With PBEsol, we obtain for tetragonal ordered Mg₀.₅Cd₀.₅F₂ (P4/mmm, #123) (remark: doubtful: the cell and its end members may not have kept one structure) a mixing energy relative to CdF₂ and MgF₂ in the Fm3̄m structure of 33.04 meV/atom.